Q: What does DFT (r2SCAN) give for orthorhombic Y-Ni-In compound Y₂Ni₂In (Cmmm, no. 65)?
A: The electrons per atom (filled shells, In 5p) is 2.3 and the band centre from the Fermi level (filled shells, In 5p) is -2.04 eV.

Task: estimate the DFT (r2SCAN) result for triclinic Hf₃ZrO₈ (hafnium zirconium oxide) (P1̄, no. 2).
Answer: electrons per atom (filled shells, Hf 5d) 1.7, band centre from the valence band top (filled shells, Hf 5d) -3.39 eV, electrons per atom (filled shells, Zr 4d) 1.7, band centre from the valence band top (filled shells, Zr 4d) -3.34 eV, electrons per atom (filled shells, O 2p) 4.9 and band centre from the valence band top (filled shells, O 2p) -2.38 eV

Q: What does r2SCAN+U give for SrLaMnWO6 (I-4)?
A: The electrons per atom (filled shells, La 5d) is 1.2, the band centre from the valence band top (filled shells, La 5d) is -4.96 eV, the electrons per atom (filled shells, La 4f) is 0.2, the band centre from the valence band top (filled shells, La 4f) is -3.89 eV, the electrons per atom (filled shells, Mn 3d) is 5.2 and the band centre from the valence band top (filled shells, Mn 3d) is -3.09 eV.

Q: What does r2SCAN+rVV10 give for rhombohedral K₄PaPu₃S₈ (potassium protactinium plutonium sulfide) (R3̄m, no. 166)?
A: The electrons per atom (filled shells, Pu 5f) is 5.4, the band centre from the Fermi level (filled shells, Pu 5f) is -0.98 eV, the electrons per atom (filled shells, S 3p) is 4.7 and the band centre from the Fermi level (filled shells, S 3p) is -3.85 eV.

Task: estimate the r2SCAN+U+rVV10 result for tetragonal Tl₂VCl₄ (thallium vanadium chloride) (I4/mmm, no. 139).
Answer: electrons per atom (filled shells, Tl 6s) 2.0, band centre from the valence band top (filled shells, Tl 6s) -4.37 eV, electrons per atom (filled shells, Tl 6p) 0.7, electrons per atom (filled shells, V 3d) 3.6, band centre from the valence band top (filled shells, V 3d) -0.98 eV and electrons per atom (filled shells, Cl 3p) 5.5

Task: estimate the r2SCAN+rVV10 result for C11H15ClN4 (P21).
Answer: electrons per atom (filled shells, C 2p) 2.8, band centre from the valence band top (filled shells, C 2p) -5.08 eV, electrons per atom (filled shells, H 1s) 0.7, band centre from the valence band top (filled shells, H 1s) -5.47 eV, electrons per atom (filled shells, N 2p) 3.3 and band centre from the valence band top (filled shells, N 2p) -4.14 eV

Task: estimate the DFT (r2SCAN) result for MnAu6Ga (C2/m).
Answer: electrons per atom (filled shells, Mn 3d) 5.4, band centre from the Fermi level (filled shells, Mn 3d) -3.63 eV, electrons per atom (filled shells, Au 5d) 9.7, band centre from the Fermi level (filled shells, Au 5d) -4.75 eV, electrons per atom (filled shells, Ga 4s) 1.5 and band centre from the Fermi level (filled shells, Ga 4s) -6.57 eV

Q: What does r2SCAN+U give for cubic Rb₃CrF₆ (rubidium chromium fluoride) (Fm3̄m, no. 225)?
A: The electrons per atom (filled shells, Rb 4p) is 6.0, the band centre from the valence band top (filled shells, Rb 4p) is -9.53 eV, the electrons per atom (filled shells, Cr 3d) is 3.9, the band centre from the valence band top (filled shells, Cr 3d) is -1.97 eV, the electrons per atom (filled shells, F 2p) is 5.7 and the band centre from the valence band top (filled shells, F 2p) is -3.44 eV.

Q: What does DFT (r2SCAN) give for orthorhombic CaBi₂TaO₈ (calcium bismuth tantalum oxide) (Cmmm, no. 65)?
A: The electrons per atom (filled shells, Bi 6s) is 1.2, the band centre from the Fermi level (filled shells, Bi 6s) is -9.74 eV, the electrons per atom (filled shells, Bi 6p) is 1.1, the band centre from the Fermi level (filled shells, Bi 6p) is -5.33 eV, the electrons per atom (filled shells, Ta 5d) is 2.3 and the band centre from the Fermi level (filled shells, Ta 5d) is -4.76 eV.

Task: estimate the DFT (r2SCAN) result for cubic Zr-Co-Cu-In compound ZrCoCuIn (F4̄3m, no. 216).
Answer: electrons per atom (filled shells, In 5s) 1.2, band centre from the Fermi level (filled shells, In 5s) -6.87 eV, electrons per atom (filled shells, In 5p) 2.8 and band centre from the Fermi level (filled shells, In 5p) -3.25 eV

Q: What does r2SCAN+rVV10 give for orthorhombic TlGaCl₄ (thallium gallium chloride) (Pnma, no. 62)?
A: The electrons per atom (filled shells, Cl 3p) is 5.4 and the band centre from the valence band top (filled shells, Cl 3p) is -1.50 eV.

Q: What does r2SCAN+rVV10 give for orthorhombic Cs₃TlO₂ (cesium thallium oxide) (Pmmn, no. 59)?
A: The electrons per atom (filled shells, Cs 5p) is 5.9, the band centre from the valence band top (filled shells, Cs 5p) is -8.51 eV, the electrons per atom (filled shells, Tl 6s) is 1.6, the band centre from the valence band top (filled shells, Tl 6s) is -4.67 eV, the electrons per atom (filled shells, Tl 6p) is 1.2 and the band centre from the valence band top (filled shells, Tl 6p) is -1.45 eV.

Q: What does r2SCAN+rVV10 give for triclinic C₃₈H₃₀N₂O₂ (P1̄, no. 2)?
A: The electrons per atom (filled shells, C 2p) is 2.8, the band centre from the valence band top (filled shells, C 2p) is -4.28 eV, the electrons per atom (filled shells, H 1s) is 0.7, the band centre from the valence band top (filled shells, H 1s) is -5.40 eV, the electrons per atom (filled shells, O 2p) is 4.7 and the band centre from the valence band top (filled shells, O 2p) is -3.56 eV.

Task: estimate the r2SCAN+rVV10 result for monoclinic Cd₂Ba₅As₄O₂ (C2/m, no. 12).
Answer: electrons per atom (filled shells, As 4p) 4.5, band centre from the valence band top (filled shells, As 4p) -2.12 eV, electrons per atom (filled shells, O 2p) 5.3 and band centre from the valence band top (filled shells, O 2p) -2.57 eV

Q: What does DFT (r2SCAN) give for tetragonal Sn₂OF₂ (P4₂/nmc, no. 137)?
A: The electrons per atom (filled shells, F 2p) is 5.6 and the band centre from the valence band top (filled shells, F 2p) is -4.95 eV.

Task: estimate the DFT (r2SCAN) result for Ni3Sb5Te (P2/m).
Answer: electrons per atom (filled shells, Te 5s) 1.8, band centre from the Fermi level (filled shells, Te 5s) -12.13 eV, electrons per atom (filled shells, Te 5p) 4.2 and band centre from the Fermi level (filled shells, Te 5p) -3.97 eV

Task: estimate the DFT (r2SCAN) result for CuF (I41/amd).
Answer: electrons per atom (filled shells, Cu 3d) 9.6, band centre from the valence band top (filled shells, Cu 3d) -1.73 eV, electrons per atom (filled shells, F 2p) 5.7 and band centre from the valence band top (filled shells, F 2p) -5.78 eV

Q: What does r2SCAN+U give for monoclinic Cs₃NaPu₂I₉ (cesium sodium plutonium iodide) (C2/m, no. 12)?
A: The electrons per atom (filled shells, Cs 5p) is 6.0, the band centre from the Fermi level (filled shells, Cs 5p) is -9.99 eV, the electrons per atom (filled shells, Pu 6d) is 1.8, the electrons per atom (filled shells, Pu 5f) is 5.6, the band centre from the Fermi level (filled shells, Pu 5f) is -1.35 eV and the electrons per atom (filled shells, I 5p) is 5.5.

Q: What does r2SCAN+rVV10 give for orthorhombic PrIn₂Cl₅ (praseodymium indium chloride) (Pnma, no. 62)?
A: The electrons per atom (filled shells, Pr 5d) is 1.6, the electrons per atom (filled shells, In 5s) is 1.9, the band centre from the valence band top (filled shells, In 5s) is -2.35 eV, the electrons per atom (filled shells, In 5p) is 0.8, the electrons per atom (filled shells, Cl 3p) is 5.4 and the band centre from the valence band top (filled shells, Cl 3p) is -3.37 eV.

Q: What does r2SCAN+U give for monoclinic VSbO₂Cl (P2₁/m, no. 11)?
A: The electrons per atom (filled shells, O 2p) is 5.0, the band centre from the valence band top (filled shells, O 2p) is -5.25 eV, the electrons per atom (filled shells, Cl 3p) is 5.5 and the band centre from the valence band top (filled shells, Cl 3p) is -4.12 eV.

Q: What does DFT (r2SCAN) give for orthorhombic Sr-Al compound SrAl (Cmcm, no. 63)?
A: The electrons per atom (filled shells, Al 3p) is 2.9 and the band centre from the Fermi level (filled shells, Al 3p) is -1.35 eV.

Q: What does DFT (r2SCAN) give for monoclinic Au-Sn-Bi compound Au₈Sn₂Bi (C2/m, no. 12)?
A: The electrons per atom (filled shells, Bi 6s) is 2.0, the band centre from the Fermi level (filled shells, Bi 6s) is -11.11 eV, the electrons per atom (filled shells, Bi 6p) is 3.2 and the band centre from the Fermi level (filled shells, Bi 6p) is -3.39 eV.

Task: estimate the DFT (r2SCAN) result for tetragonal TaNb₂Sb (tantalum niobium antimonide) (P4₂/mmc, no. 131).
Answer: electrons per atom (filled shells, Ta 5d) 4.1, band centre from the Fermi level (filled shells, Ta 5d) -2.00 eV, electrons per atom (filled shells, Nb 4d) 4.4, band centre from the Fermi level (filled shells, Nb 4d) -1.95 eV, electrons per atom (filled shells, Sb 5s) 1.3 and band centre from the Fermi level (filled shells, Sb 5s) -10.77 eV

Task: estimate the DFT (r2SCAN) result for orthorhombic Ca₃PdSi₃ (calcium palladium silicide) (Cmcm, no. 63).
Answer: electrons per atom (filled shells, Pd 4d) 9.4, band centre from the Fermi level (filled shells, Pd 4d) -3.52 eV, electrons per atom (filled shells, Si 3p) 3.6 and band centre from the Fermi level (filled shells, Si 3p) -2.50 eV